Task: estimate the Meep, on r²SCAN+rVV10 result for SrInAs in Pnma.
Answer: wire-grid polarizer extinction ratio at 193 nm 11.2 dB and 193 nm transmittance as a wire-grid polarizer 25 %